Computed values

At the r2SCAN+U level, HfMnBa2O6 (space group Fm-3m) shows a mean onsite force constant of the barium atoms of 137 N/m, a mean onsite force constant of the manganese atoms of 374 N/m, a mean onsite force constant of the hafnium atoms of 332 N/m and a mean onsite force constant of the oxygen atoms of 171 N/m.
At the r2SCAN meta-GGA level, K4Be3O5 (space group C2/c) shows a position of the strongest infrared absorption band of 778 cm⁻¹, a highest infrared intensity among the vibrational modes of 1436 km/mol, an infrared intensity sum of 5868 km/mol and a highest polar LO phonon frequency of 1204 cm⁻¹.